Simulation summary

crystal  symmetry  case  method  result
SSeZr  -  ultrathin sheet  DFT-HSE06  calculated minimum direct band gap 1.616 eV
KO₃Ta  Pm3̄m  +2% biaxial strain parallel to (001), zero out-of-plane strain  SevenNet-l3i5 (machine-learned potential)  total energy per atom referenced to zero strain 14.86 meV atom⁻¹; mean in-plane stress (negative in compression) 8.652 GPa